Simulation summary

When C incorporated on the Zr sublattice in zircon-type ZrSiO4 is calculated with HSE06, the zero-phonon energy for hole capture at a centre of charge -1 is 4.01 eV, the E_rel (h⁺ capture at q = -1) is 2.56 eV, the average phonon energy for hole capture in charge state -1 is 99 meV, the HR factor S, lower limit (h⁺ capture, charge state -1) is 26.0, the classical barrier ΔE_b for non-radiative hole capture in the -1 charge state is 0.20 eV and the luminescence band maximum for radiative capture of a hole by the defect with charge -1 is 1.45 eV.
We ran DD-RSH-CAM on Ni incorporated on the Ga sublattice in ordered Ga0.75Al0.25P (space group #215) (ordered alloy) (remark: this method missed its lab check on levels) and found that its ZPL of the conduction-band-to-defect transition (initial charge state 0) is 2.16 eV, its d_FC (electron capture, initial charge state 0) is 0.14 eV, its ⟨ħω⟩ (e⁻ capture, initial q = 0) is 39 meV, its S (Huang–Rhys, lower bound) for e⁻ capture at q = 0 is 3.6, its classical electron capture barrier for charge state 0 is 7.26 eV and its peak photon energy emitted if electron capture by the 0 charge state is radiative is 2.02 eV.
We ran DD-RSH-CAM on Se on N's site in Si2CN4 (space group Aea2) (on the 8b site with 1 C neighbours at a mean 1.21 Å) (remark: this method missed its lab check on levels) and found that its ZPL of the conduction-band-to-defect transition (initial charge state +1) is 3.95 eV, its d_FC (electron capture, initial charge state +1) is 1.68 eV, its ⟨ħω⟩ (e⁻ capture, initial q = +1) is 115 meV, its classical electron capture barrier for charge state +1 is 0.76 eV, its peak photon energy emitted if electron capture by the +1 charge state is radiative is 2.26 eV and its FWHM at 300 K of the luminescence from electron capture by a centre of charge +1 is 1.05 eV.
We ran r2SCAN with HSE06 band edges on Br incorporated on the O sublattice in ordered Hf0.5Zr0.5O2 (space group #2) (ordered alloy, 2i site coordinated by 1 Hf, 2 Zr and 1 O, mean distance 2.20 Å) (remark: this method missed its lab check on levels) and found that its ZPL of the conduction-band-to-defect transition (initial charge state +3) is 4.24 eV, its d_FC (electron capture, initial charge state +3) is 2.54 eV, its ⟨ħω⟩ (e⁻ capture, initial q = +3) is 50 meV, its S (Huang–Rhys, lower bound) for e⁻ capture at q = +3 is 50.3, its classical electron capture barrier for charge state +3 is 0.28 eV and its FWHM at 300 K of the luminescence from electron capture by a centre of charge +3 is 0.97 eV.
We ran HSE06 on Re incorporated on the Al sublattice in ordered In0.125Al0.875N (space group #8) (ordered compound, not a random alloy, Wyckoff site 4b, 4 × N at d_avg = 1.90 Å) and found that its ZPL of the conduction-band-to-defect transition (initial charge state +2) is 2.33 eV, its d_FC (electron capture, initial charge state +2) is 0.68 eV, its ⟨ħω⟩ (e⁻ capture, initial q = +2) is 84 meV, its S (Huang–Rhys, lower bound) for e⁻ capture at q = +2 is 8.1, its classical electron capture barrier for charge state +2 is 1.00 eV and its peak photon energy emitted if electron capture by the +2 charge state is radiative is 1.65 eV.
When interstitial Au in MgZn3Se4 (space group P-43m) (an ordered alloy) is calculated with r2SCAN with HSE06 band edges (remark: a lower state may be missing), the zero-phonon energy for hole capture at a centre of charge -1 is 2.32 eV, the E_rel (h⁺ capture at q = -1) is 0.45 eV, the average phonon energy for hole capture in charge state -1 is 25 meV, the HR factor S, lower limit (h⁺ capture, charge state -1) is 18.0, the classical barrier ΔE_b for non-radiative hole capture in the -1 charge state is 1.96 eV and the full width at half maximum of the emission band at 300 K for hole capture at charge -1 is 0.37 eV.
We ran DD-RSH-CAM on Hf incorporated on the Al sublattice in ordered In0.5Al0.5P (space group #115) (remark: a lower state may be missing; this method missed its lab check on levels) and found that its zero-phonon energy for hole capture at a centre of charge 0 is 1.80 eV, its E_rel (h⁺ capture at q = 0) is 0.13 eV, its luminescence band maximum for radiative capture of a hole by the defect with charge 0 is 1.67 eV and its full width at half maximum of the emission band at 300 K for hole capture at charge 0 is 0.19 eV.
When Cr incorporated on the Zn sublattice in zinc-blende ZnS is calculated with r2SCAN with HSE06 band edges (remark: this method missed its lab check on levels), the ZPL of the conduction-band-to-defect transition (initial charge state +1) is 2.17 eV, the d_FC (electron capture, initial charge state +1) is 0.41 eV, the ⟨ħω⟩ (e⁻ capture, initial q = +1) is 35 meV, the S (Huang–Rhys, lower bound) for e⁻ capture at q = +1 is 11.8, the classical electron capture barrier for charge state +1 is 1.86 eV and the FWHM at 300 K of the luminescence from electron capture by a centre of charge +1 is 0.37 eV.
When H incorporated on the S sublattice in stibnite antimony trisulfide (space group #62) (Wyckoff position 4c, coordinated by 3 Sb at an average distance of 2.75 Å) is calculated with r2SCAN+rVV10 with HSE06 band edges (remark: this method missed its lab check on levels), the zero-phonon energy for hole capture at a centre of charge -1 is 1.17 eV, the E_rel (h⁺ capture at q = -1) is 0.68 eV, the average phonon energy for hole capture in charge state -1 is 16 meV, the HR factor S, lower limit (h⁺ capture, charge state -1) is 41.9, the classical barrier ΔE_b for non-radiative hole capture in the -1 charge state is 0.09 eV and the full width at half maximum of the emission band at 300 K for hole capture at charge -1 is 0.45 eV.
When Ag incorporated on the Te sublattice in α-tellurium dioxide is calculated with HSE06, the ZPL of the conduction-band-to-defect transition (initial charge state -2) is 2.28 eV, the d_FC (electron capture, initial charge state -2) is 1.15 eV, the ⟨ħω⟩ (e⁻ capture, initial q = -2) is 54 meV, the classical electron capture barrier for charge state -2 is 0.28 eV, the peak photon energy emitted if electron capture by the -2 charge state is radiative is 1.13 eV and the FWHM at 300 K of the luminescence from electron capture by a centre of charge -2 is 0.66 eV.
When interstitial C in Al4Sb3As (space group P-43m) (an ordered alloy) is calculated with HSE06 (remark: a lower state may be missing; this method missed its lab check on levels), the zero-phonon energy for hole capture at a centre of charge -1 is 0.85 eV and the E_rel (h⁺ capture at q = -1) is 0.74 eV.
We ran r2SCAN with HSE06 band edges on the Ag interstitial in cubic diamond (carbon) (remark: a lower state may be missing; not converged with the cell's size) and found that its zero-phonon energy for hole capture at a centre of charge -1 is 2.97 eV, its E_rel (h⁺ capture at q = -1) is 0.18 eV, its average phonon energy for hole capture in charge state -1 is 77 meV, its HR factor S, lower limit (h⁺ capture, charge state -1) is 2.4, its classical barrier ΔE_b for non-radiative hole capture in the -1 charge state is 10.59 eV and its full width at half maximum of the emission band at 300 K for hole capture at charge -1 is 0.30 eV.